Simulation summary

Ga6As3P2Sb (Cm) | r2SCAN meta-GGA | E_mix (ref. Ga6P5Sb and Ga6As5Sb, both Cm) 16.80 meV/atom